compound & space group & functional & result \\
\hline
Li₃NbO₃ & C2/m, no. 12 & r2SCAN & volume 10 Å^3/atom \\
TlCuO₂ & R3̄m, no. 166 & r2SCAN & formation energy -0.7 eV per atom \\